(010) AgPdS4 surface (space group P2/c, #13), 11.6 Å thick layer; DFT (PBEsol); calculated bandgap 0.0 eV
(100) CrCoAs2 surface (space group Pmn2_1, #31), 6.9 Å thick layer; HSE06 hybrid DFT (remark: doubtful: it includes the strain energy of another functional's geometry); specific surface energy 1.3 J/m²
(110) Al3Ag7 surface (space group Pmm2, #25), 7.1 Å thick layer; r2SCAN meta-GGA; workfunction 4.5 eV
IrCaP, slab model of the (100) surface, ~8 Å thick, indexed on the ordered crystal's axes, outermost Ca replaced by Sr; HSE06 hybrid DFT; density of states within about 0.2 eV of the Fermi energy 0.323 states/eV per atom; largest atomic spin magnetic moment 0.075 μB
SnGaMg5 (space group P4/mmm, #123), aluminum dopant on a gallium site, 1 out of 8; r2SCAN meta-GGA (remark: doubtful); density of states within about 0.4 eV of the Fermi energy 0.251 states/eV per atom
Ti4AgGa3 (space group P4/mmm); DFT (PBEsol); density of states within about 0.4 eV of the Fermi energy 0.825 states/eV per atom
CdCu2GeS3Te (space group Cm, #8), lead dopant on a copper site, 1 out of 8; DFT-LDA; calculated max. energy gap near EF 0.214 eV; calculated HOMO-LUMO gap 0.000 eV
Ge3ZnO4 (space group Pm, #6); rVV10; formation energy per atom -1.3 eV/atom